Relaxed structures from a DFT study of the reaction Rh(C2H4)2(Cp)* → Rh(C2H4)2* + (Cp)* on Rh(211) precovered with 7.9 O per nm²

They can include metastable forms and reference structures, such as a clean host or a free molecule. Learned potentials proposed many of the starting structures, and made any amorphous part.

A slab (O14Rh120), relaxed in rev-vdW-DF2 with the first 60 atoms held:
134
Lattice="13.4753 0 0 -2.6951 13.2031 0 0 0 25" pbc="T T F"
Rh 6.738 0 6
Rh -0.27 1.32 6
Rh 6.199 2.641 6
Rh -0.808 3.961 6
Rh 5.66 5.281 6
Rh -1.347 6.601 6
Rh 5.121 7.922 6
Rh -1.887 9.242 6
Rh 4.582 10.562 6
Rh -2.426 11.883 6
Rh 2.156 0.44 6.778
Rh 8.624 1.76 6.778
Rh 1.617 3.081 6.778
Rh 8.085 4.401 6.778
Rh 1.078 5.721 6.778
Rh 7.546 7.042 6.778
Rh 0.539 8.362 6.778
Rh 7.007 9.682 6.778
Rh 0 11.002 6.778
Rh 6.468 12.323 6.778
Rh 11.05 0.88 7.556
Rh 4.043 2.2 7.556
Rh 10.511 3.521 7.556
Rh 3.504 4.841 7.556
Rh 9.972 6.161 7.556
Rh 2.965 7.482 7.556
Rh 9.433 8.802 7.556
Rh 2.426 10.122 7.556
Rh 8.894 11.443 7.556
Rh 1.887 12.763 7.556
Rh 0 0 8.334
Rh 6.468 1.32 8.334
Rh -0.539 2.641 8.334
Rh 5.929 3.961 8.334
Rh -1.078 5.281 8.334
Rh 5.39 6.601 8.334
Rh -1.617 7.922 8.334
Rh 4.851 9.242 8.334
Rh -2.156 10.562 8.334
Rh 4.312 11.883 8.334
Rh 8.894 0.44 9.112
Rh 1.887 1.76 9.112
Rh 8.355 3.081 9.112
Rh 1.347 4.401 9.112
Rh 7.816 5.721 9.112
Rh 0.808 7.042 9.112
Rh 7.277 8.362 9.112
Rh 0.27 9.682 9.112
Rh 6.738 11.002 9.112
Rh -0.269 12.323 9.112
Rh 4.312 0.88 9.89
Rh 10.78 2.2 9.89
Rh 3.773 3.521 9.89
Rh 10.241 4.841 9.89
Rh 3.234 6.161 9.89
Rh 9.702 7.482 9.89
Rh 2.695 8.802 9.89
Rh 9.163 10.122 9.89
Rh 2.156 11.443 9.89
Rh 8.624 12.763 9.89
Rh 6.734 0.011 10.643
Rh 13.207 1.305 10.648
Rh 6.193 2.651 10.622
Rh 12.649 3.944 10.636
Rh 5.097 7.933 10.642
Rh 4.58 10.581 10.642
Rh 5.633 5.307 10.665
Rh 12.102 6.579 10.681
Rh -1.879 9.234 10.664
Rh -2.425 11.873 10.651
Rh 2.163 0.416 11.405
Rh 8.606 1.753 11.426
Rh 1.601 3.07 11.39
Rh 8.055 4.408 11.382
Rh 1.037 5.708 11.417
Rh 7.498 7.059 11.402
Rh 0.52 8.349 11.449
Rh 7.006 9.701 11.382
Rh -0.006 10.991 11.426
Rh 6.473 12.323 11.417
Rh 11.032 0.867 12.178
Rh 4.03 2.167 12.175
Rh 10.488 3.509 12.161
Rh 3.488 4.819 12.16
Rh 9.918 6.179 12.172
Rh 2.928 7.488 12.179
Rh 9.422 8.817 12.182
Rh 2.435 10.118 12.192
Rh 8.886 11.435 12.214
Rh 1.884 12.739 12.18
Rh 6.473 1.402 12.996
Rh 12.911 2.551 12.969
Rh 5.919 4.002 12.997
Rh 11.795 7.851 13.024
Rh 4.865 9.339 12.961
Rh 11.307 10.52 13.036
Rh 4.294 11.944 13.02
Rh 10.736 13.153 13.02
Rh 12.356 5.177 13.067
Rh 5.315 6.651 13.103
Rh 8.27 3.166 13.682
Rh 7.76 5.766 13.684
Rh 7.257 8.373 13.706
Rh 8.857 0.578 13.83
Rh 1.985 1.73 13.846
Rh 1.364 4.333 13.757
Rh 0.79 6.914 13.836
Rh -0.171 12.27 14.049
Rh 0.339 9.537 14.085
Rh 6.769 11.076 14.176
Rh 3.891 3.46 14.428
Rh 4.457 0.942 14.468
Rh 10.062 4.967 14.455
Rh 9.604 7.448 14.53
Rh 8.694 12.85 14.55
O 1.026 0.188 14.643
Rh 10.856 2.45 14.611
O 0.504 2.792 14.621
Rh 3.166 5.954 14.586
Rh 3.003 8.681 14.633
Rh 9.23 10.133 14.592
Rh 2.318 11.382 14.563
O -0.651 7.928 14.692
O 5.891 9.394 14.666
O -1.153 10.685 14.696
O 5.228 12.251 14.707
O 11.755 4.189 14.904
O 4.461 7.312 14.866
O 1.377 5.637 15.29
O 10.096 0.913 15.422
O 1.73 9.766 15.546
O 1.192 12.682 15.563
O 8.102 11.335 15.657
O 9.689 8.729 15.842
